Computed values

HSE06 ΔSCF on r²SCAN geometries predicts that the boron-hydrogen pair (B_{Ga}–Hᵢ) in gallium monoarsenide (charge -1, atom: As with 1 B at 2.13 Å and 3 Ga at 2.45 to 2.48 Å, 2.1 Å from the defect) (remark: such values missed their lab check; one k-point can split like atoms by about 0.3 eV) has an As 3d core-level binding energy shift from the defect-free crystal of -0.15 eV.